DFT results

compound, space group, theory, result
SrGdMnGaO6, P21, r2SCAN+U, calculated band gap 2.2 eV
MgScHfTiO6, R3, r²SCAN, energy of formation -3.4 eV per atom